Simulation summary

crystal & system & method & magnetic moment [μB per atom] \\
\hline
alpha-Fe(110) slab & 13.8 Å slab & PBEsol & 2.2 \\